thermal ALD of NiSi2 on Si-terminated NiSi2(111) from Ni(EtCp)2, then Si3H8, doses: 10 Pa for 2 s then 100 Pa for 10 s, with 5 s purges; a mean-field microkinetic model on r2SCAN+rVV10//rev-vdW-DF2 (worse than guessing on published processes) (remark: this model missed its lab check; growth from the precursor alone may be false; the model has no sink for the precursor's carbon, so any that stays limits growth; saturation is unsure, as dense layers rebuild the surface; self-limited growth); net GPC (Ni, 100 °C) 0.83 atoms/nm²; net GPC (Si, 100 °C) 1.5 atoms/nm²; net GPC (Ni, 200 °C) 4.3 atoms/nm²; net GPC (Si, 200 °C) 8.6 atoms/nm²; net GPC (Ni, 300 °C) 11 atoms/nm²; net GPC (Si, 300 °C) 23 atoms/nm²
m-HfO2, Sn substitutional on Hf neighboring a Si substitutional on Hf, charge +1, spin 1/2, about C1 symmetry, nucleus: O with 1 Si at 1.67 Å and 2 Hf at 2.21 to 2.76 Å, 2.14 Å from the atom with the most spin; HSE; ¹⁷O A-tensor eigenvalue of smallest magnitude -8.31 MHz; intermediate-magnitude principal value of the ¹⁷O hyperfine tensor -9.63 MHz; largest-magnitude principal value of the ¹⁷O hyperfine tensor -176 MHz; core-polarization contribution to the ¹⁷O isotropic hyperfine coupling constant 47.4 MHz
CHCHCHCHCH adsorbed on Al-terminated Ni2Al3(10-11); rev-vdW-DF2; shortest adsorbate-to-substrate C–Al bond distance 2.00 Å; r_max(C–C), adsorbate-internal bonds 1.54 Å
hydroxyl-covered monoclinic ZrO2(001) with a bridging OH density of 7.5 × 10¹⁴ cm⁻², surface Zr atom (bonded to 6 O, and to O of the adsorbate; 1.1 Å below the adsorbate-free surface's top heavy atom) beside reacted acetylacetone (enol) (split into C5H7O2 (on Zr) and H (on O)), adsorbed at an areal density of 0.93/nm²; PBEsol ΔSCF on r2SCAN+rVV10 geometries (remark: its lab check passed, but had no case like this; other products may be lower; less sure for a transition metal in a compound); Zr 3d5/2 binding energy shift relative to the substrate peak 0.27 eV
Ta (Im-3m), Rh migration by the interstitial mechanism; r²SCAN (remark: not checked against measurements); solution energy at the highest saddle point, relative to bulk Rh 2.66 eV
reactant complex of the gas-phase protolysis Hf(N(CH3)2)3Cp + HCOOH → Hf(N(CH3)2)2(HCOO)Cp + HN(CH3)2, singlet state; ωB97X-D3(BJ); H–N separation for the bond created by the reaction 1.54 Å; H-N Mayer bond order (bond formed by the reaction) 0.22
F at the Σ17 (530)[001] symmetric tilt grain boundary in bcc W, 1.14 solute atoms per nm²; RPBE (remark: the same calculation in r2SCAN missed its lab check); ΔE_seg of the lowest-energy segregation site vs. the most stable bulk W site (negative = favourable) -2.79 eV
In3AlAs4 (P-43m, No. 215), Pt substitutional on Al, ordered alloy; r2SCAN+rVV10 (remark: this charge state isn't settled); nearest-neighbour Pt–As distance, charge state 0 2.42 Å; Pt dopant offset from the lattice site at q = 0 0.20 Å; nearest-neighbour Pt–As distance, charge state -1 2.43 Å; Pt dopant offset from the lattice site at q = -1 0.04 Å